Crystal	Symmetry	Case	Functional	Remark	Result
gas-phase oxidative addition NbCp(CO)3 + NH3 → NbH(NH2)Cp(CO)3	-	-	PW6B95-D3(BJ)//ωB97X-D3(BJ)	the same calculation in ωB97M-V missed its lab check on transition metals' reaction enthalpies	reaction enthalpy at 298 K -29.6 kJ/mol
splitting of a free MnF$_3$ molecule into neutral MnF$_2$ and F fragments	-	-	ωB97M-V//ωB97X-D3(BJ)	not checked against measurements	bond dissociation energy at 0 K 3.15 eV
the gas-phase dissociative ionization e⁻ + SbF2 → SbF⁺ + F + 2 e⁻	-	-	PBE0-D3(BJ)//ωB97X-D3(BJ)	not checked against measurements	thermochemical threshold energy at 0 K 13.07 eV
gaseous GaCl3(OH2)	-	name: aquatrichlorogallium	ωB97X-D3(BJ)	-	Hirshfeld charge on the Ga atom 0.43 e; least positive Hirshfeld charge on one Cl atom -0.24 e; most positive Hirshfeld charge on one Cl atom -0.22 e; Hirshfeld charge on the aqua ligand 0.26 e
quartz (silica)	P3$_2$21, No. 154	O$_{i}$-O$_{i}$ associate, charge +1, spin 1/2, about C2 symmetry, nucleus: Si with 4 O at 1.59 to 1.64 Å, 2.83 Å from the atom with the most spin, mean of 2 alike	HSE06	the isotropic part lacks core polarization	isotropic ²⁹Si hyperfine coupling a -0.78 MHz; axial ²⁹Si hyperfine coupling b (A∥ = a + 2b) -0.60 MHz
MoPt$_2$Si$_3$	Pmc2$_1$, No. 26	r2SCAN structure, axes a < c < b	HSE06 + Boltzmann transport with a constant mean free path	not checked against measurements	transverse orbital magnetoresistance Δρ/ρ (averaged over three axes, with field times mean free path at 100 T nm) 0.65 %; transverse orbital magnetoresistance Δρ/ρ (averaged over three axes, with field times mean free path at 1000 T nm) 27 %; longitudinal orbital magnetoresistance Δρ/ρ (averaged over three axes, with field times mean free path at 100 T nm) 0.17 %; longitudinal orbital magnetoresistance Δρ/ρ (averaged over three axes, with field times mean free path at 1000 T nm) 6.4 %
Mo (110), bare	-	reaction Ru(tmm)(CO)3 → C7H5O3Ru* + H* (by C-H scission; Ru(tmm)(CO)3 = tricarbonyl(trimethylenemethane)ruthenium), 1.12 nm² cell, gas at 10 Pa	transition-state theory on rev-vdW-DF2//r2SCAN+rVV10	this method missed its lab check on sticking probabilities; assumes that the H is carried off; the adsorbed molecule has a nearly broken bond; with estimated vibrations	log10 of the net rate per site in s⁻¹, ignoring competing reactions (150 °C) 4.2; log10 of the net rate per site in s⁻¹, ignoring competing reactions (250 °C) 4.2; log10 of the net rate per site in s⁻¹, ignoring competing reactions (350 °C) 4.1; log10 of the net rate per site in s⁻¹, ignoring competing reactions (450 °C) 4.1
uncovered Ru(0001) surface	-	etch step CCl4(g) → CCl3 (on 2 Ru) + Cl (on 3 Ru), where the CCl3 is held only through its Cl, with no bond from its C to the surface (CCl4 breaking its C-Cl bond), 1.01 nm² cell	r2SCAN+rVV10	-	zero-point correction to the adsorption energy before reaction -0.03 eV